HSE06 hybrid DFT predicts that rhombohedral Au₃ScO₆ (R3̄m) has a formation energy of -0.84 eV/atom.
r²SCAN+U+rVV10 predicts that tetragonal Cu₃(BO₃)₂ (I4̄) has a density of 4.48 g/cm³ and an energy above competing phases of 62 meV/atom.
HSE06 hybrid DFT predicts that trigonal Ca₂Y₂Mn₂O₉ (P321) has a formation energy of -2.72 eV/atom.
r2SCAN meta-GGA predicts that orthorhombic W₃Ga (Pmna) has a formation energy of 0.16 eV/atom.
r2SCAN meta-GGA predicts that orthorhombic Cs₂Ti₅O₁₀ (Cmcm) has a volume of 16.2 Å³/atom.
HSE06 hybrid DFT predicts that monoclinic Ag₆Al₅Si₆BO₂₄ (P2) has a volume of 17.4 Å³/atom.
HSEsol gives Cs16Ag7Bi8RhCl48 (Fm-3m) a calculated band gap with spin-orbit coupling of 1.70 eV, a density of 4.31 g/cm³ and an energy above competing phases of 13 meV/atom.
r²SCAN+rVV10 gives the (110) surface of Cs2MgCl4 (I4/mmm) a surface energy of 0.31 J/m2.